Calculated properties

DFT (r2SCAN) gives Ba<sub>8</sub>Hf<sub>3</sub>Sb<sub>4</sub>O<sub>24</sub> [I4/mmm, tetragonal] a calculated energy band gap of 4.2 eV.
DFT (r2SCAN) gives YPt<sub>6</sub>Ge [P4/mmm, tetragonal] an Y 4d electron count per atom (filled states) of 2.2, a centre of gravity of the occupied Y 4d states with respect to the Fermi energy of -3.58 eV, a Pt 5d electron count per atom (filled states) of 9.0, a centre of gravity of the occupied Pt 5d states with respect to the Fermi energy of -3.35 eV, a Ge 4s electron count per atom (filled states) of 1.6 and a centre of gravity of the occupied Ge 4s states with respect to the Fermi energy of -8.98 eV.
DFT (r2SCAN) gives Mg<sub>4</sub>Cu<sub>3</sub> [P6/mmm, hexagonal] an E<sub>form</sub> of 0.0 eV atom⁻¹.
hybrid DFT (HSE06) predicts that BC<sub>9</sub>N<sub>2</sub>Br<sub>2</sub>Cl<sub>5</sub>F<sub>2</sub> [P-1, triclinic] has a calculated energy band gap of 2.1 eV.
DFT (r2SCAN) predicts that alpha-MnTe [P6<sub>3</sub>/mmc, hexagonal] has an ab-plane hole mass of 0.22 m_0 and a c-axis hole mass m<sub>h</sub>,c of 0.67 m_0. In experiments on it, the hole mass is 0.25 m_e (hexagonal, in the basal plane, 80 K, p-type, low resistivity, infrared reflectance) and the hole mass is 1 m_e (hexagonal, along c, 80 K, p-type, low resistivity, infrared reflectance).
DFT (r2SCAN) gives BaMgAu<sub>2</sub> [Pnma, orthorhombic] a width of the hyperbolic frequency range of 0.00 eV and an average interband contribution to Im(ε) in the 800–2500 nm range of 35.
r2SCAN+rVV10 gives C<sub>18</sub>H<sub>12</sub>N<sub>2</sub>O<sub>4</sub>Zn [P-1, triclinic] an E_above_hull of 199 meV atom⁻¹, an atomisation energy per atom of 5.35 eV atom⁻¹ and a ρ<sub>calc</sub> of 1.61 g/cc.
DFT (r2SCAN) gives Lu<sub>5</sub>Tc<sub>2</sub>O<sub>12</sub> [C2/m, monoclinic] a magnetisation μ<sub>0M</sub> of 0.049 T.
DFT (r2SCAN) gives BaSr3Ca2 [Cmcm] a net spin moment of 0.2 μB per atom.
r2SCAN+rVV10 gives K<sub>2</sub>TeSe<sub>3</sub> [P2<sub>1</sub>/c, monoclinic] an average net Bader charge per K atom of 0.81 e, an average net Bader charge per Te atom of 0.80 e and an average net Bader charge per Se atom of -0.80 e.
DFT (r2SCAN) predicts that Tb<sub>3</sub>Ru<sub>2</sub>Ge<sub>3</sub> [Cmcm, orthorhombic] has an average interband contribution to Im(ε) in the 800–2500 nm range of 26.
r2SCAN+rVV10 predicts that B1 YSb has an E<sub>form</sub> of -1.4 eV atom⁻¹. In the lab, it shows a formation enthalpy of -53 kcal/mol, or -1.15 eV/atom (NaCl type).
DFT (r2SCAN) predicts that BaPt [Cmcm, orthorhombic] has an average net Bader charge per Ba atom of 1.24 e and an average net Bader charge per Pt atom of -1.24 e.
r2SCAN+rVV10 shifted to the HSE06 gap predicts that LiHSO<sub>4</sub> [P2<sub>1</sub>/c, monoclinic] has a direct optical absorption onset E<sub>onset</sub> at 1 μm⁻¹ of 9.14 eV, a calculated absorption edge offset above E<sub>g</sub> of 0.89 eV, a direct optical absorption onset E<sub>onset</sub> at 10 μm⁻¹ of 10.22 eV, a coefficient of direct absorption for 589 nm light of 0.00 per μm and an ideal PCE at 0.5 μm absorber thickness (direct transitions only) of 0.0 %.
r2SCAN+rVV10 shifted to the HSE06 gap predicts that AlPNCl<sub>5</sub> [P-1, triclinic] has a direct optical absorption onset E<sub>onset</sub> at 1 μm⁻¹ of 5.57 eV, a calculated absorption edge offset above E<sub>g</sub> of 0.07 eV, a direct optical absorption onset E<sub>onset</sub> at 10 μm⁻¹ of 5.83 eV, a coefficient of direct absorption for 589 nm light of 0.00 per μm and an ideal PCE at 0.5 μm absorber thickness (direct transitions only) of 0.0 %.
r2SCAN+rVV10 shifted to the HSE06 gap predicts that KInAs [C2/m] has a calculated absorption edge offset above E<sub>g</sub> of 0.31 eV, a direct optical absorption onset E<sub>onset</sub> at 10 μm⁻¹ of 1.97 eV, a coefficient of direct absorption for 589 nm light of 13 per μm and an ideal PCE at 0.5 μm absorber thickness (direct transitions only) of 21.7 %.